Within r2SCAN, Ba1 In1 Pt2 (R3̄m, #166) is found to have a luminous transmittance of a 10 nm thick film of 43 %.

I4₁md niobium arsenide (001) on I4/mmm Rb₂CaH₄(001) was studied in r2SCAN+rVV10 (remark: this method failed a lab check: work of separation), where its work of separation (WoS) equals 0.27 J m⁻².

Bi1 F6 Fr2 (P3̄m1, #164) was studied in r2SCAN, where its theoretical smallest direct gap equals 0.72 eV and its bandgap calculated with spin–orbit coupling (SOC) equals 0.58 eV.

P-type transport in Cd1 Cu2 S2 Se2 Sn1 (Fmm2, #42) was studied in HSE06 + spin-orbit coupling, where its thermoelectric power at 300 K and a carrier density of 1e+18 cm⁻³ equals 499 uV/K, its thermoelectric power at 300 K and a carrier density of 1e+19 cm⁻³ equals 309 uV/K, its thermoelectric power at 300 K and a carrier density of 1e+20 cm⁻³ equals 156 uV/K and its thermoelectric power at 300 K and a carrier density of 1e+21 cm⁻³ equals 62 uV/K.

F on O's site in TiNb3O6 (R-3) (site 18f at 0.08 0.24 0.17, in the growth that favours it most) was studied in r2SCAN with HSE06 band edges (remark: further charges may be stable), where its E_form (E_F at midgap) equals 0.32 eV.

Within r2SCAN + spin-orbit coupling, holes in La2ScInO6 (P21/c) is found to have a peak relaxation-time-normalized power factor at 300 K with S at least 100 μV K⁻¹ in absolute value of 8.4 ×10¹⁰ W/(m K² s).

The 193Ir Mössbauer effect in Au1 Ba2 Ir1 (P2₁/m, #11) was studied in r2SCAN, where its ΔE_Q(Ir) equals 1.15 mm/s, its principal EFG component V_zz at the Ir site equals 7.42 ×10²¹ V/m² and its asymmetry parameter η of the Ir EFG tensor equals 0.15.

K4 O4 Os1 (I4/m, #87) was studied in r2SCAN shifted to the HSE06 gap, where its direct absorption onset at α = 10 μm⁻¹ equals 3.02 eV.